{"formula": "Ba₆As₃O", "sg": "Cmc2₁", "xc": "r2SCAN+rVV10", "root-mean-square displacement of oxygen atoms along a at 298 K [angstrom]": 0.155, "rms displacement of O along the b axis at 298 K [angstrom]": 0.142, "root mean square atomic displacement (O, ∥ c, 298 K) [angstrom]": 0.124}
{"formula": "NbNiB", "sg": "Cmcm", "xc": "DFT-r2SCAN", "root-mean-square displacement of niobium atoms along a at 298 K [angstrom]": 0.050, "rms displacement of Nb along the b axis at 298 K [angstrom]": 0.049, "root mean square atomic displacement (Nb, ∥ c, 298 K) [angstrom]": 0.049, "root-mean-square displacement of nickel atoms along a at 298 K [angstrom]": 0.084, "rms displacement of Ni along the b axis at 298 K [angstrom]": 0.059, "root mean square atomic displacement (Ni, ∥ c, 298 K) [angstrom]": 0.088}
{"formula": "Sc(TeO₃)F", "sg": "Pnna", "case": "for T = 300 K", "xc": "DFT-r2SCAN", "50% quantile of the κL-weighted phonon frequency distribution for a 100 nm grain size [cm⁻¹]": 76, "90% quantile of the κL-weighted phonon frequency distribution for a 100 nm grain size [cm⁻¹]": 345}
{"formula": "AgCd₂AlS₄", "sg": "I-42m", "case": "free holes", "xc": "HSE06 + spin-orbit coupling", "Seebeck coefficient at 900 K and a carrier concentration of 1e+18 cm⁻³ [μV/K]": 820, "Seebeck coefficient at 900 K and a carrier concentration of 1e+19 cm⁻³ [μV/K]": 622, "Seebeck coefficient at 900 K and a carrier concentration of 1e+20 cm⁻³ [μV/K]": 423, "Seebeck coefficient at 900 K and a carrier concentration of 1e+21 cm⁻³ [μV/K]": 223}